* monoclinic gallium oxide, O-site Cl adjacent to Ga-site Be, charge +1, spin 1/2, on the Ga site with 4 O at a mean 1.84 Å and the O site with 3 Ga at a mean 1.91 Å, about C1 symmetry, nucleus: Be with 3 O at 1.57 to 1.68 Å and 1 Cl at 2.15 Å, part of the defect, 1.68 Å from the atom with the most spin: r²SCAN on HSE06 geometries isotropic hyperfine coupling constant for ⁹Be 2.92 MHz, axial component b of the beryllium-9 hyperfine tensor (A∥ = A_iso + 2b) -0.99 MHz, ⁹Be quadrupole coupling constant 1.40 MHz, Voronoi atomic spin population ρ -0.007 electrons
* wurtzite aluminum nitride, Al monovacancy adjacent to Al-site Be, charge -1, spin 3/2, about Cs symmetry, nucleus: Be with 4 N at 1.76 to 1.83 Å, part of the defect, 1.76 Å from the atom with the most spin: r²SCAN on HSE06 geometries (remark: a state with opposed spins is lower; the ground state is unsure) isotropic hyperfine coupling constant for ⁹Be 1.59 MHz, axial component b of the beryllium-9 hyperfine tensor (A∥ = A_iso + 2b) -0.33 MHz, ⁹Be quadrupole coupling constant -0.17 MHz, Voronoi atomic spin population ρ -0.007 electrons